DFT results

HSE06 hybrid DFT gives a Ru substitutional on Zr ($\mathrm{Ru_{Zr}}$) in baddeleyite (zirconium dioxide) a 0–0 transition energy for hole capture starting from charge state -1 of 2.75 eV, a d$_{FC}$ (hole capture, initial charge state -1) of 0.83 eV, an average vibrational quantum for hole capture by a center of charge -1 of 72 meV, a lower bound on the electron–phonon coupling strength (Huang–Rhys S) for hole capture at defect charge -1 of 11.5, a classical nonradiative hole-trapping barrier (defect charge -1 before capture) of 1.11 eV and an E$_{em}$ (radiative h⁺ capture, initial charge -1) of 1.92 eV.